Compound, Method, Remark, Result
"4H-SiC, doped with 10^20.7 cm⁻³ Al, grown at 2200 °C with anion share 1", VASP (PBEsol), -, log₁₀(p/cm⁻³) 20.70; base-10 logarithm of the compensating charge per cubic centimeter 17.66; supersaturation expressed as a chemical potential difference -0.00406 eV
germanium containing 10^19.4 gallium atoms per cm³ as grown in a 10^−3.5 bar hydrogen ambient at 900 °C, VASP (PBEsol with hybrid band edges), -, log₁₀(p/cm⁻³) 19.40; base-10 logarithm of the compensating charge per cubic centimeter 12.25
"SnSe:Na (N_Na = 10^18.85 cm⁻³, T_growth = 440 °C, anion share = 1)", VASP (PBEsol with hybrid band edges), -, log₁₀(p/cm⁻³) 18.99; base-10 logarithm of the compensating charge per cubic centimeter 13.4; supersaturation expressed as a chemical potential difference -0.297 eV
"WS2 doped to 10^17.1 cm⁻³ with tantalum, grown at 600 °C in 10^−3.5 bar of hydrogen with the anion chemical potential a fraction 0.3 of the way from the anion-poor to the anion-rich limit, and subsequently annealed at 425 °C", VASP (PBEsol), "hydrogen from H2 or its compound with the anion, whichever gives it the lower chemical potential", log₁₀(p/cm⁻³) 16.87; supersaturation expressed as a chemical potential difference -1.26 eV